With PBEsol, we obtain for the Zr-V-W compound Zr2V2W3 (R-3m) (remark: without LO-TO splitting) an ω_max(Γ) of 248 cm-1.

Calculations on the indium gallium antimonide In4GaSb5 (Imm2) ((001) biaxial strain, ε = +1.2%) with r2SCAN (remark: without LO-TO splitting) yield an ω_max(Γ) of 198 cm-1.

With BLYP, we obtain for the gold mercury gallium sulfide AuHg2GaS4 (I-42m) (remark: without LO-TO splitting) an ω_max(Γ) of 285 cm-1.

With r2SCAN, we obtain for the yttrium titanium tantalum oxide YTi2TaO8 (I-4m2) (remark: without LO-TO splitting) an ω_max(Γ) of 903 cm-1.

Calculations on the nickel tin germanide NiSnGe (F-43m) with optPBE-vdW (remark: without LO-TO splitting) yield an ω_max(Γ) of 170 cm-1.

With rVV10, we obtain for Li2HfBr6 (P-31m) (remark: without LO-TO splitting) an ω_max(Γ) of 262 cm-1.

Calculations on BiCl2SbTe2 (Pm) with r2SCAN+D3(BJ) (remark: without LO-TO splitting) yield an ω_max(Γ) of 189 cm-1.

Calculations on MgCd2ZnTe4 (P-42m) with PET-OMAD-S (machine-learned potential) (remark: without LO-TO splitting) yield an ω_max(Γ) of 252 cm-1.

With LDA, we obtain for zinc-blende CdSe (F-43m) (remark: without LO-TO splitting) an ω_max(Γ) of 177 cm-1. As measured, CdSe (F-43m) has a zone-centre TO phonon of 169 cm⁻¹ (zincblende, 300 K).

Calculations on Tl2SnCd2Te4 (C2/m) with PBEsol (remark: without LO-TO splitting) yield an ω_max(Γ) of 151 cm-1.

Calculations on AsB3GaN3 (P3m1) with HSE12s (remark: without LO-TO splitting) yield an ω_max(Γ) of 1149 cm-1.

With PBEsol, we obtain for Ti2Sn2Te3SSe4 (P1) (remark: without LO-TO splitting) an ω_max(Γ) of 407 cm-1.